DFT results

vdW-DF3-opt2 run on cubic indium arsenide (F-43m, no. 216) finished: TO phonon frequency at Γ = 204 cm⁻¹; vs experiment: zone-centre TO phonon 27.1 meV (300 K)
r2SCAN+D4 run on sylvite (potassium chloride) finished: TO phonon frequency at Γ = 149 cm⁻¹; vs experiment: zone-centre TO phonon 138 cm⁻¹ (Raman scattering)
r2SCAN+D3 run on NaI (Fm-3m) finished: TO phonon frequency at Γ = 126 cm⁻¹; vs experiment: zone-centre TO phonon 117 cm⁻¹ (infrared reflectivity oscillator fit)
LDA run on perovskite KCoF3 (Pm-3m) (remark: the highest polar mode's) finished: TO phonon frequency at Γ = 486 cm⁻¹
PBE+D3 run on chalcopyrite CuGaS2 (I-42d) (remark: the highest polar mode's) finished: TO phonon frequency at Γ = 359 cm⁻¹
RPBE run on portlandite (calcium hydroxide) (remark: the highest polar mode's) finished: TO phonon frequency at Γ = 3748 cm⁻¹
LAK run on cubic barium fluoride finished: TO phonon frequency at Γ = 193 cm⁻¹; vs experiment: zone-centre TO phonon 184 cm⁻¹ (fluorite, 298 K)
PBE run on greenockite (cadmium sulfide) (remark: the highest polar mode's) finished: TO phonon frequency at Γ = 220 cm⁻¹; vs experiment: zone-centre TO phonon 228 cm⁻¹ (wurtzite, single crystal, A1)
PBE0 run on orthorhombic bismuth sulfide (remark: the highest polar mode's) finished: TO phonon frequency at Γ = 317 cm⁻¹
HSEsol run on fluorite CdF2 (Fm-3m) finished: TO phonon frequency at Γ = 222 cm⁻¹; vs experiment: zone-centre TO phonon 200 cm⁻¹ (fluorite, far-IR reflectance)
revPBE+D3 run on chalcopyrite ZnSnP2 (I-42d) (remark: the highest polar mode's) finished: TO phonon frequency at Γ = 365 cm⁻¹
revPBE+D3 run on Bi2Mo2O9 (P21/c) (remark: D3 may have made this false; the highest polar mode's) finished: TO phonon frequency at Γ = 900 cm⁻¹
LDA run on KPb2Cl5 (P21/c) (remark: the highest polar mode's) finished: TO phonon frequency at Γ = 221 cm⁻¹
PBE run on wurtzite BeO (P63mc) (remark: the highest polar mode's) finished: TO phonon frequency at Γ = 705 cm⁻¹; vs experiment: zone-centre TO phonon 21.1 THz
r2SCAN-L run on rock-salt CrN (Fm-3m) finished: TO phonon frequency at Γ = 365 cm⁻¹
HSE06 run on α-MoO3 (Pnma) (remark: it relaxed far from the starting structure; the highest polar mode's) finished: TO phonon frequency at Γ = 1103 cm⁻¹
HSE06+D3 run on tetragonal bismuth oxychloride (P4/nmm, no. 129) (remark: the highest polar mode's) finished: TO phonon frequency at Γ = 501 cm⁻¹
PBEsol run on rock-salt BaSe (Fm-3m) finished: TO phonon frequency at Γ = 107 cm⁻¹; vs experiment: zone-centre TO phonon 100 cm⁻¹
vdW-DF3-opt2 run on rock-salt titanium nitride finished: TO phonon frequency at Γ = 530 cm⁻¹
PBE+D3 run on scheelite-type SrMoO4 (I41/a) (remark: the highest polar mode's) finished: TO phonon frequency at Γ = 793 cm⁻¹
revPBE run on tetragonal spinel manganese(II,III) oxide (remark: the highest polar mode's) finished: TO phonon frequency at Γ = 544 cm⁻¹
HSE06 run on kyawthuite (bismuth antimonate) (C2/c, no. 15) (remark: the highest polar mode's) finished: TO phonon frequency at Γ = 720 cm⁻¹
BLYP run on zinc-blende GaP (F-43m) finished: TO phonon frequency at Γ = 327 cm⁻¹; vs experiment: zone-centre TO phonon 366 cm⁻¹ (300 K, Raman)
HSE06+D3 run on corundum-type Mg4Ta2O9 (P-3c1, no. 165) (remark: the highest polar mode's) finished: TO phonon frequency at Γ = 793 cm⁻¹